Simulation summary

RPBE + dilute-defect thermodynamics gives W5Si3 [I4/mcm] (0.2 at.% excess Si) (remark: the same calculation in r2SCAN missed its lab check on diffusion in compounds) a Q_eff(V_W, ⟂ c, 300 °C) = E_f + Em of 4.23 eV and an Ea,eff(Si_i, basal, 300 °C), formation + migration of 5.68 eV.